La3Ag (P4/mmm) by r²SCAN => interband ε2 (0.5 eV) 72, interband ε2 (0.75 eV) 56, interband ε2 (1 eV) 48, interband ε2 (1.25 eV) 37, interband ε2 (1.5 eV) 27, interband ε2 (2 eV) 18
Y2Sn5 (Pmmn) by r²SCAN => interband ε2 (3 eV) 15, interband ε2 (5 eV) 7.0
ScRuAl (I4mm) by r²SCAN => interband ε2 (3 eV) 13, interband ε2 (5 eV) 8.4
Hf6Ni2S (C2/m) by r²SCAN => interband ε2 (0.5 eV) 67, interband ε2 (0.75 eV) 45, interband ε2 (1 eV) 36, interband ε2 (1.25 eV) 27, interband ε2 (1.5 eV) 22, interband ε2 (2 eV) 18
Nb5AlP2 (I4/mcm) by r²SCAN => interband ε2 (0.5 eV) 75, interband ε2 (0.75 eV) 47, interband ε2 (1 eV) 31, interband ε2 (1.25 eV) 28, interband ε2 (1.5 eV) 26, interband ε2 (2 eV) 24
Sc6BBi2 (Fm-3m) by r²SCAN => interband ε2 (0.5 eV) 52, interband ε2 (0.75 eV) 26, interband ε2 (1 eV) 18, interband ε2 (1.25 eV) 11, interband ε2 (1.5 eV) 11, interband ε2 (2 eV) 21
ordered Sr0.5Ca0.5Zn (Amm2) by r²SCAN => interband ε2 (3 eV) 3.3, interband ε2 (5 eV) 3.4
Sr2AgIn3 (Cm) by r²SCAN => interband ε2 (0.5 eV) 27, interband ε2 (0.75 eV) 33, interband ε2 (1 eV) 27, interband ε2 (1.25 eV) 23, interband ε2 (1.5 eV) 25, interband ε2 (2 eV) 23